Calculated properties

GaAs(111)B-2×2 free of foreign adsorbates, neutral O atom on As's site, in-plane supercell area 1.66 nm²; RPBE//r²SCAN+rVV10 (remark: r2SCAN+rVV10 missed its lab check; includes a rearrangement of the surface); threefold-site surface segregation energy relative to the fifth atomic layer (negative if favorable) -0.68 eV; relative energy of the impurity in the third vs. the fifth atomic layer (negative if the third is more stable) -0.23 eV